compound  symmetry  system  method  ¹⁷O principal hyperfine coupling constant (smallest in magnitude) [MHz]  ¹⁷O principal hyperfine coupling constant (middle by magnitude) [MHz]  ¹⁷O A-tensor eigenvalue of largest magnitude [MHz]  core-polarisation term of the isotropic ¹⁷O HFCC [MHz]
monoclinic hafnium dioxide  P2_1/c, no. 14  tin–yttrium defect pair (Sn_Hf–Y_Hf), charge +1, spin 1, about C1 symmetry, nucleus: O with 1 Sn at 2.01 Å, 1 Hf at 2.10 Å, 1 O at 2.25 Å and 1 Y at 2.38 Å, 3.02 Å from the atom with the most spin  HSE06 hybrid DFT  6.00  7.70  -76.0  24.4